Au at an interstitial site in rhombohedral Sb₂Te₃ was studied in HSE06 hybrid DFT, where its minimum Au–Te interatomic distance in charge state +1 equals 2.90 Å and its minimum Au–Sb interatomic distance in charge state -1 equals 2.62 Å.
Interstitial Au in rhombohedral Bi2Te3 [R-3m] was studied in r²SCAN+rVV10, where its minimum Au–Te interatomic distance in charge state +1 equals 2.61 Å and its minimum Au–Bi interatomic distance in charge state -1 equals 2.68 Å.
Within HSE06 hybrid DFT, interstitial Au in trigonal Te [P3121] is found to have a minimum Au–Te interatomic distance in charge state +1 of 2.59 Å.